First-principles data

compound	symmetry	method	result
Nb6CN2	P-3m1	MACE-MPA-0 (machine-learned potential)	C44 60.95 GPa; Poisson's ratio (Hill) 0.355; longitudinal sound velocity v_l (polycrystalline) 6.557 km s⁻¹; speed of sound (shear waves, polycrystal) 3.106 km s⁻¹; Debye temperature derived from elastic moduli 434.0 K
scandium yttrium aluminum oxide (Sc2YAlO6)	R3	MACE-MPA-0 (machine-learned potential)	mean atomic volume 12 Å³/atom